Computed values

formula  space group  system  method  result
AgCu2Sn  Pm  -1.6% uniaxial strain along [010]  LDA  longest center-to-vertex distance in the Cu coordination polyhedron 3.144 Å; mean strain normal to the load axis 0.732 %
orthorhombic Cu6ZnBi  Pmm2  +2% biaxial strain parallel to (010)  r²SCAN  longest center-to-vertex distance in the Cu coordination polyhedron 3.092 Å; relative change in the (010) interplanar spacing -3.114 %
LiCuMn2O4  P-1  -  PBE  longest center-to-vertex distance in the Cu coordination polyhedron 1.819 Å
orthorhombic K2CuAs  Cmcm  -2.25% biaxial strain parallel to (001)  PBE  longest center-to-vertex distance in the Cu coordination polyhedron 2.350 Å; relative change in the (001) interplanar spacing 2.125 %